Computed values

Crystal & Case & Functional & Remark & Infrared intensity (per cell, field normal to the surface) [km/mol] \\
\hline
α-cristobalite SiO2(101) with 4.9 single silanols per nm² & band of the O-H stretch of weakly hydrogen-bonded OH bonded to Si (one mode per cell) at the reacting site before the step O-HfCl3* + H2 → O-HfHCl2* + HCl (earlier: HfCl4 binds at O-H and loses Cl as HCl), 1.6 nm² cell & rev-vdW-DF2 & not checked against measurements & 73 \\